Simulation summary

FePd [Pm-3m], at 1.5 GPa by PBEsol (remark: not the ground state) => lattice parameter along the a axis 2.992 Å, crystal density 10.06 g/cm3, mean nearest-neighbour (NN) spacing 2.591 Å, closest interatomic contact involving palladium 2.591 Å
BeSnSi₂P₄ [I-4], at p = 4 GPa by PBE => lattice parameter along the a axis 5.374 Å, c lattice constant 10.29 Å, crystal density 3.440 g/cm3, mean nearest-neighbour (NN) spacing 2.229 Å, ⟨dNN⟩ (Sn site, 4-fold coordination) 2.583 Å
SbNbS₄ [Cmmm] by PBEsol => lattice parameter along the a axis 8.586 Å, unit-cell edge length b 8.643 Å, c lattice constant 3.640 Å, crystal density 4.216 g/cm3, mean nearest-neighbour (NN) spacing 2.463 Å
W-Pt-Ni compound W₂PtNi [Pmmm], (001) in-plane biaxial strain of +1% by PBE => lattice parameter along the a axis 2.728 Å, unit-cell edge length b 4.035 Å, c lattice constant 5.377 Å, crystal density 17.43 g/cm3, mean nearest-neighbour (NN) spacing 2.620 Å, minimum distance from Ni to its nearest neighbors 2.689 Å
Mo2O3S3 [C2/m], at 7.5 GPa by PBEsol => lattice parameter along the a axis 8.322 Å, unit-cell edge length b 9.163 Å, c lattice constant 3.712 Å, crystal density 3.943 g/cm3, mean nearest-neighbour (NN) spacing 2.021 Å, minimum distance from O to its nearest neighbors 1.851 Å
RhNiAl2 [P4/mmm] by PBEsol => lattice parameter along the a axis 2.931 Å, c lattice constant 5.810 Å, crystal density 7.173 g/cm3, mean nearest-neighbour (NN) spacing 2.513 Å
MgZnW2O8 [P2], +2% biaxial strain in the (001) plane by PBE => lattice parameter along the a axis 4.833 Å, unit-cell edge length b 5.896 Å, c lattice constant 4.913 Å, crystal density 6.943 g/cm3, mean nearest-neighbour (NN) spacing 1.892 Å, minimum distance from Mg to its nearest neighbors 2.071 Å
Ge₂Ga₂Te₅ [P-3m1] by r2SCAN+rVV10 => lattice parameter along the a axis 4.091 Å, c lattice constant 16.66 Å, crystal density 6.345 g/cm3, mean nearest-neighbour (NN) spacing 2.812 Å
InGaZnO4 [R3m], -0.5% uniaxial strain along [0001] by PBEsol => lattice parameter along the a axis 3.323 Å, c lattice constant 25.67 Å, crystal density 6.370 g/cm3, mean nearest-neighbour (NN) spacing 1.983 Å, minimum distance from Ga to its nearest neighbors 1.919 Å, longest Ga–X distance (X = first-shell neighbor) 1.969 Å; vs experiment: InGaZnO4 (R-3m): density = 6.1 g/cm³ (single crystal, epitaxial film, X-ray reflectivity)
In₃Al₄P₃As₄ [R3m] by PBEsol => lattice parameter along the a axis 4.069 Å, c lattice constant 69.96 Å, crystal density 4.197 g/cm3, mean nearest-neighbour (NN) spacing 2.456 Å, minimum distance from P to its nearest neighbors 2.355 Å, longest P–X distance (X = first-shell neighbor) 2.554 Å
ordered HgSe₀.₂₅Te₀.₇₅ [R3m], under uniaxial strain of +0.5% in the [0001] direction by PBE => lattice parameter along the a axis 4.641 Å, c lattice constant 45.69 Å, crystal density 7.388 g/cm3, mean nearest-neighbour (NN) spacing 2.821 Å, minimum distance from Te to its nearest neighbors 2.869 Å, longest Te–X distance (X = first-shell neighbor) 2.898 Å
Zn₃STe₂ [C222], (001) in-plane biaxial strain of +2.4% by PBEsol => lattice parameter along the a axis 5.973 Å, unit-cell edge length b 17.85 Å, c lattice constant 5.655 Å, crystal density 5.324 g/cm3, mean nearest-neighbour (NN) spacing 2.466 Å, minimum distance from Zn to its nearest neighbors 2.388 Å
Cu-Ni-Ag compound Cu₂NiAg [F-43m], at p = 10 GPa by PBE => lattice parameter along the a axis 5.830 Å, crystal density 9.842 g/cm3, mean nearest-neighbour (NN) spacing 2.525 Å, ⟨dNN⟩ (Ag site, 8-fold coordination) 2.525 Å
Zn₂GaAl₃O₈ (zinc gallium aluminum oxide) [Cm], under uniaxial strain of -1% in the [001] direction by PBE => lattice parameter along the a axis 17.38 Å, unit-cell edge length b 3.137 Å, c lattice constant 5.347 Å, crystal density 4.692 g/cm3, mean nearest-neighbour (NN) spacing 1.919 Å, minimum distance from Ga to its nearest neighbors 1.830 Å
Na₂InScF₆ (sodium indium scandium fluoride) [Fm-3m] by PBEsol => lattice parameter along the a axis 8.953 Å, crystal density 2.959 g/cm3, mean nearest-neighbour (NN) spacing 2.283 Å
cubic CsGeCl3 [Pm-3m] by PBEsol => lattice parameter along the a axis 5.202 Å, crystal density 3.679 g/cm3, mean nearest-neighbour (NN) spacing 2.817 Å; vs experiment: a = 5.475 Å (cubic, 448 K); CsGeCl3 (hexagonal): density = 3.15 g/cm³ (298 K)
Hf₃Al₃C₅ (hafnium aluminum carbide) [P6₃/mmc], (0001) in-plane biaxial strain of -1% by r2SCAN => lattice parameter along the a axis 3.285 Å, c lattice constant 27.52 Å, crystal density 8.732 g/cm3, mean nearest-neighbour (NN) spacing 2.116 Å, minimum distance from C to its nearest neighbors 1.897 Å, longest C–X distance (X = first-shell neighbor) 2.337 Å
TlCdVF₇ (thallium cadmium vanadium fluoride) [Cmcm] by PBE+U => lattice parameter along the a axis 6.754 Å, unit-cell edge length b 10.96 Å, c lattice constant 8.401 Å
rutile VO₂, under uniaxial strain of -1% in the [001] direction by PBEsol => lattice parameter along the a axis 4.552 Å, c lattice constant 2.779 Å, crystal density 4.784 g/cm3, mean nearest-neighbour (NN) spacing 1.902 Å, minimum distance from O to its nearest neighbors 1.902 Å, longest O–X distance (X = first-shell neighbor) 1.920 Å; vs experiment: unstrained VO2 (C4 (rutile) type, P42/mnm): a = 4.55 Å; unstrained VO2 (tetragonal, P42/mnm): density = 4.65 g/cm³ (theoretical density)
InAlPAs [R3m], (0001) in-plane biaxial strain of -1% by PBEsol => lattice parameter along the a axis 4.034 Å, c lattice constant 20.21 Å, crystal density 4.332 g/cm3, mean nearest-neighbour (NN) spacing 2.462 Å, minimum distance from As to its nearest neighbors 2.443 Å, longest As–X distance (X = first-shell neighbor) 2.557 Å
CdZnSi₂O₆ [R3] by PBEsol => lattice parameter along the a axis 4.840 Å, c lattice constant 14.50 Å, crystal density 5.586 g/cm3, mean nearest-neighbour (NN) spacing 1.842 Å
ordered SnS₁.₇₅Te₀.₂₅ [P3m1], (0001) in-plane biaxial strain of +3% by r2SCAN+D3(BJ) => lattice parameter along the a axis 3.815 Å, c lattice constant 23.73 Å, crystal density 4.590 g/cm3, mean nearest-neighbour (NN) spacing 2.638 Å, minimum distance from Te to its nearest neighbors 2.900 Å, longest Te–X distance (X = first-shell neighbor) 2.900 Å
Pb₂ZnF₆ (lead zinc fluoride) [I4/mmm], at p = 5 GPa by rVV10 => lattice parameter along the a axis 3.979 Å, c lattice constant 15.23 Å, crystal density 8.179 g/cm3, mean nearest-neighbour (NN) spacing 2.209 Å, minimum distance from Zn to its nearest neighbors 1.989 Å, longest Zn–X distance (X = first-shell neighbor) 1.995 Å
CoZnOS [P3m1], (0001) in-plane biaxial strain of -1.2% by PBEsol => lattice parameter along the a axis 3.398 Å, c lattice constant 5.757 Å, crystal density 4.973 g/cm3, mean nearest-neighbour (NN) spacing 2.034 Å, minimum distance from S to its nearest neighbors 2.224 Å, longest S–X distance (X = first-shell neighbor) 2.243 Å
Pd-Na compound Pd₂Na [P6₃/mmc], (0001) in-plane biaxial strain of -1.2% by PBE => lattice parameter along the a axis 5.310 Å, c lattice constant 17.71 Å, crystal density 7.245 g/cm3, mean nearest-neighbour (NN) spacing 2.807 Å, minimum distance from Pd to its nearest neighbors 2.632 Å, longest Pd–X distance (X = first-shell neighbor) 2.715 Å
In₆GaAlN₈ (indium gallium aluminum nitride) [Pm], (001) in-plane biaxial strain of -1.5% by PBE => lattice parameter along the a axis 5.934 Å, unit-cell edge length b 3.425 Å, c lattice constant 11.45 Å, crystal density 6.406 g/cm3, mean nearest-neighbour (NN) spacing 2.066 Å, minimum distance from Al to its nearest neighbors 1.882 Å
Sr2TiRuO6 [P4/mmm], -3% biaxial strain in the (001) plane by PBE => lattice parameter along the a axis 5.446 Å, c lattice constant 3.979 Å, crystal density 5.913 g/cm3, mean nearest-neighbour (NN) spacing 2.090 Å, minimum distance from Ru to its nearest neighbors 1.943 Å, longest Ru–X distance (X = first-shell neighbor) 1.990 Å
Y2CoZn4Pb4 [Pmm2] by PBE => lattice parameter along the a axis 4.438 Å, unit-cell edge length b 4.553 Å, c lattice constant 12.20 Å, crystal density 8.941 g/cm3, mean nearest-neighbour (NN) spacing 2.890 Å, minimum distance from Pb to its nearest neighbors 2.715 Å
AlGa₅P₆ (aluminum gallium phosphide) [Cm], (100) in-plane biaxial strain of +1% by PBE => lattice parameter along the a axis 6.724 Å, unit-cell edge length b 11.79 Å, c lattice constant 6.810 Å, crystal density 3.668 g/cm3, mean nearest-neighbour (NN) spacing 2.385 Å, minimum distance from P to its nearest neighbors 2.380 Å
Ag₁₄Co₂O₉ (silver cobalt oxide) [P-3] by PBE+U => lattice parameter along the a axis 7.326 Å, c lattice constant 8.220 Å
Pt-Ni compound PtNi₅ [C2/m] by PBE => lattice parameter along the a axis 4.428 Å, unit-cell edge length b 7.676 Å, c lattice constant 4.416 Å, crystal density 11.46 g/cm3, mean nearest-neighbour (NN) spacing 2.532 Å, cell angle beta (conventional cell) 109.4 °
ZrW₂TiSi₄ (zirconium tungsten titanium silicide) [Pm], (001) in-plane biaxial strain of -1.5% by PBE => lattice parameter along the a axis 4.851 Å, unit-cell edge length b 3.922 Å, c lattice constant 6.310 Å, crystal density 8.564 g/cm3, mean nearest-neighbour (NN) spacing 2.498 Å, minimum distance from W to its nearest neighbors 2.536 Å